{"compound": "bare Al(111)", "system": "ordered monolayer of the phosphonic acid C8H19O3P (R-PO(OH)2 → RPO3* + H2, R = octyl), 4.84 molecules per nm², 1 per cell", "method": "optB88-vdW on rev-vdW-DF2 geometries", "remark": "not checked against measurements; noisy by about 0.05 eV", "work function of the uncoated surface [eV]": 4.26}
{"compound": "bare Cu(110)", "system": "ordered monolayer of the thiol C10H5F17S (R-SH → RS* + ½ H2, R = 1H,1H,2H,2H-perfluorodecyl), 2.79 molecules per nm², 1 per cell", "method": "rev-vdW-DF2", "remark": "not checked against measurements", "work function of the uncoated surface [eV]": 4.75}